Simulation summary

crystal; space group; system; theory; remark; result; experiment
Y3SiN; No. 63; -; DFT-r2SCAN; -; distance from yttrium to the furthest atom in its first coordination sphere 2.466 Å; -
W2Mo3Ni; Cm; -; TASK; -; density of electronic states g(E) within roughly 0.2 eV on either side of the Fermi level 0.738 states/eV per atom; -
MnRhPd6; Fmmm; -; DFT-PBEsol; -; V/N 14 Å³/atom; -
Sn2Zn4SeTe5; No. 156; -; DFT-HSE06; -; density of electronic states g(E) within roughly 0.4 eV on either side of the Fermi level 0.156 states/eV per atom; -
stibnite (antimony trisulfide); -; uniaxially strained by -1.5% along [001]; DFT (LDA); -; computed smallest direct gap 1.208 eV; unstrained Sb2S3 (Pnma): smallest direct gap = 1.72 eV (single crystal, direct, optical absorption)
B4As3P; P-43m; -; GFN1-xTB (tight binding); -; computed bandgap energy 1.4 eV; -
HgCaSr4; No. 123; -; PET-OMAD-S (machine-learned potential); without LO-TO splitting; highest Γ-point phonon frequency 129 cm-1; -
Al2Au2SeS3; No. 5; in the Ag2Al2SeS3 lattice; DFT-PBEsol; doubtful; hole effective mass mh* harmonically averaged over directions 0.605 m_e; -